Calculated properties

rhombohedral Ga₂Al₂BAs₅ (#160) was studied in DFT (r2SCAN) (remark: without LO-TO splitting), where its ω_max(Γ) equals 640 cm⁻¹.

Within PET-MAD-S 1.6 (machine-learned potential), orthorhombic Rh-Pt-Zn-Cd compound RhPtZnCd (#47) is found to have an average volume per atom of 15.3 A^3/atom.

Within WC, trigonal SiGe (#164) (biaxial ε∥ = +0.75%, (0001) plane) is found to have an E_strain of 1.372 meV per atom and a mean in-plane stress σ∥ (positive = tensile) of 1.389 GPa.

Within hybrid DFT (HSE06), tetragonal Be₂SnSiP₄ (#82) (biaxial ε∥ = +1%, (001) plane) is found to have a computed energy gap of 1.71 eV.

Ta2Nb2AsN3 (Pmm2) was studied in PET-OMat-S (machine-learned potential), where its bulk modulus equals 257 GPa.

Within rev-vdW-DF2, Y2HfP3 (P-3m1) is found to have a computed energy gap of 0.00 eV.

Within PET-OMat-S (machine-learned potential), trigonal zinc oxide (#156) (biaxial ε∥ = -2.4%, (0001) plane) is found to have an E_strain of 10.13 meV per atom and a mean in-plane stress σ∥ (positive = tensile) of -5.539 GPa.

Within DFT (LDA), trigonal Na₂PbS₂ (sodium lead sulfide) (#164) is found to have an average volume per atom of 23.0 A^3/atom.

tetragonal NaYW₂O₈ (sodium yttrium tungsten oxide) (#82) was studied in PET-OMAD-S (machine-learned potential) (remark: without LO-TO splitting), where its ω_max(Γ) equals 898 cm⁻¹.

Within DFT (r2SCAN), monoclinic RbTlIn₂Cl₄ (rubidium thallium indium chloride) (#10) (biaxial ε∥ = +2.4%, (010) plane) is found to have a lowest Γ-point phonon frequency excluding acoustic modes (imaginary reported as negative) of -62.64 cm⁻¹, an average ε∞ of 3.755 and a static refractive index n(0) averaged over directions of 1.938.

Within DFT (r2SCAN), tetragonal Mg-Hf-Zn compound MgHfZn (#129) is found to have a lattice constant a of 3.277 Å, a cell parameter along the c axis of 10.70 Å, a theoretical density of 7.750 g cm⁻³ and an average nearest-neighbor distance ⟨dNN⟩ of 2.827 Å.

Within r²SCAN+SOC, ZnGePAs (Cm) is found to have a DOS near EF (about ±0.4 eV) of 0.069 states/eV per atom.